Computed values

[transition-state theory on optB88-vdW//r²SCAN+rVV10] a-Si3N4 with 4.3 NH2/nm² and 4.3 NH/nm², reaction RuCpEt(CO)2 → Ru(C5H5)Et(CO)* + CO (RuCpEt(CO)2 = dicarbonyl(cyclopentadienyl)(ethyl)ruthenium), 1.16 nm² cell, gas at 10 Pa (remark: r2SCAN+rVV10 missed its lab check on sticking probabilities; an approximate top, which may be no true saddle; its edge-sharing tetrahedra may be unusually reactive; one patch of a glass that a learned potential made; the slab has a lower form; with estimated vibrations): log10 of the net rate per site in s⁻¹ at 150 °C, ignoring competing reactions = -15.1, log10 of the net rate per site in s⁻¹ at 250 °C, ignoring competing reactions = -12.3, log10 of the net rate per site in s⁻¹ at 350 °C, ignoring competing reactions = -10.4, log10 of the net rate per site in s⁻¹ at 450 °C, ignoring competing reactions = -9.0
[transition-state theory on optB88-vdW//r²SCAN+rVV10] amorphous SiO2 surface bearing 4.1 OH groups per nm², reaction O-H* + Ru(tmm)(CO)3 → O-Ru(CO)3(tmm·H)* (Ru(tmm)(CO)3 = tricarbonyl(trimethylenemethane)ruthenium) at a full inhibitor layer of pivalic acid (bound by tBuCOOH + OH* → C5H9O2* + H2O; 2.8 per nm²), less one molecule per cell,, 1.45 nm² cell, gas at 10 Pa (remark: not checked against measurements; an unconfirmed saddle; one patch of a glass that a learned potential made; the product can fall back, so it assumes a further step that takes 1 s; the slab has a lower form; with estimated vibrations): log10 of the net rate per site in s⁻¹ at 150 °C, ignoring competing reactions = -8.7, log10 of the net rate per site in s⁻¹ at 250 °C, ignoring competing reactions = -8.3, log10 of the net rate per site in s⁻¹ at 350 °C, ignoring competing reactions = -9.2
[transition-state theory on optB88-vdW//r²SCAN+rVV10] bare (110) face of tungsten, reaction RuCp2 → Ru(C5H5)* + C5H5* (RuCp2 = bis(cyclopentadienyl)ruthenium), 1.13 nm² cell, gas at 10 Pa (remark: r2SCAN+rVV10 missed its lab check on sticking probabilities; a higher saddle may lie on the way; crowded by its periodic images; the adsorbed molecule has a nearly broken bond): log10 of the net rate per site in s⁻¹ at 150 °C, ignoring competing reactions = 4.2, log10 of the net rate per site in s⁻¹ at 250 °C, ignoring competing reactions = 4.2, log10 of the net rate per site in s⁻¹ at 350 °C, ignoring competing reactions = 4.1, log10 of the net rate per site in s⁻¹ at 450 °C, ignoring competing reactions = 4.1
[transition-state theory on rev-vdW-DF2//r²SCAN+rVV10] bare (0001) face of ruthenium, reaction [C2H5S]* + Ru(EtCp)2 → EtCp* + [C2H5S]Ru(EtCp) (Ru(EtCp)2 = bis(ethylcyclopentadienyl)ruthenium) at a full inhibitor layer of diethyl sulfide (bound by Et2S → C2H5S* + C2H5*; 2.5 per nm²), 1.57 nm² cell, gas at 10 Pa (remark: not checked against measurements; from a constrained structure, not a true saddle; with estimated vibrations): log10 of the net rate per site in s⁻¹ at 150 °C, ignoring competing reactions = -25.5, log10 of the net rate per site in s⁻¹ at 250 °C, ignoring competing reactions = -20.0, log10 of the net rate per site in s⁻¹ at 350 °C, ignoring competing reactions = -16.2
[transition-state theory on optB88-vdW//r²SCAN+rVV10] amorphous Al2O3 with 7.2 OH per nm², reaction OH* + Hacac → acac* + H2O (Hacac = acetylacetone (enol)), 1.11 nm² cell, gas at 10 Pa (remark: r2SCAN+rVV10 missed its lab check on sticking probabilities; one patch of a glass that a learned potential made; other bonds change too; the slab has a lower form): log10 of the net rate per site in s⁻¹ at 150 °C, ignoring competing reactions = 3.1, log10 of the net rate per site in s⁻¹ at 250 °C, ignoring competing reactions = 4.2, log10 of the net rate per site in s⁻¹ at 350 °C, ignoring competing reactions = 3.9, log10 of the net rate per site in s⁻¹ at 450 °C, ignoring competing reactions = 3.5